Computed values

compound; system; functional; remark; result
Ge(100)-(2×1), with one H on each dimer atom; "C atom (in CH3; bonded to 3 H, and to Ge of the surface) of reacted InMe3 (split into C2H6In (on Ge) and CH3 (on Ge)), coverage 0.78 per nm²"; r2SCAN ΔSCF on r2SCAN+rVV10 geometries; "not checked against measurements; other products may be lower"; "C 1s CLS (ref.: C bonded to 3 H and In in InMe3 gas) -0.26 eV; ground-state (initial-state) contribution to the C 1s binding-energy shift relative to C bonded to 3 H and In in gaseous InMe3 1.52 eV; relaxation contribution to the C 1s BE shift relative to C bonded to 3 H and In in the free InMe3 molecule -1.78 eV"
OH-terminated α-cristobalite SiO2(101) bearing 4.9 single Si–OH groups per square nanometer; "C atom (in C7H11HfO2; bonded to 3 H and C) of the adsorbed product of the step O-Hf(MeCp)2(OMe)* + H2O → O-Hf(MeCp)(OH)(OMe)* + MeCpH (earlier: Hf(MeCp)2Me(OMe) binds at O-H and loses Me as CH4), adsorbed at a surface density of 0.61 × 10¹⁴ per cm²"; HSE06 ΔSCF on r2SCAN+rVV10 geometries; "not checked against measurements; the product may have lower forms"; core-level C 1s binding-energy shift (relative to C bonded to 3 H and C in gaseous Hf(MeCp)2Me(OMe)) 0.20 eV
SiO2/4H-SiC stack with (0001) and (000-1) interfaces; "C atom (bonded to 4 Si at 1.77 to 1.87 Å; 2.8 Å from the defect's centre; 1.6 Å into the 4H-SiC from the interface at the Si face (0001) of 4H-SiC) at interstitial H (charge +1; 1.1 Å into the amorphous SiO2 from the interface at the Si face (0001) of 4H-SiC) in a stack"; r2SCAN ΔSCF on HSE06 geometries; "atoms' shifts narrowly missed their lab check; one small model of the interface"; EB(C 1s) − ⟨EB⟩(C 1s inside defect-free 4H-SiC) 0.25 eV
bare (111)-oriented iridium surface; "C atom (bonded to 3 H and Al; C-Al 1.94 Å) of intact adsorbed AlHMe2, adsorbed at a surface density of 0.98 × 10¹⁴ per cm²"; r2SCAN ΔSCF on r2SCAN+rVV10 geometries; "not checked against measurements; at best metastable, as a reacted form is lower"; "core-level C 1s binding-energy shift (relative to C bonded to 3 H and Al in gaseous AlHMe2, after adding the adsorbate-free surface's work function) -0.86 eV; initial-state part of the C 1s shift (relative to C bonded to 3 H and Al in gaseous AlHMe2, after adding the adsorbate-free surface's work function) 0.94 eV; final-state (screening) part of the C 1s shift (relative to C bonded to 3 H and Al in gaseous AlHMe2, after adding the adsorbate-free surface's work function) -1.80 eV"